According to ωB97X-D3(BJ), gaseous Co(CO)2(NO)(py)⁺ (doublet, cation of: dicarbonyl(nitrosyl)(pyridine)cobalt) has a largest angle subtended at Co by C and N of 109 deg and a N–Co–N angle of 134 deg.